MS-B86bl predicts that Pb₄Cd₃TeS₂Se₄ (Cm, no. 8) (remark: doubtful: it includes the strain energy of another functional's geometry) has a formation energy referenced to the Cm phases of Pb₄Cd₃S₃Se₄ and Pb₄Cd₃Te₃Se₄ of -3.559 meV per atom.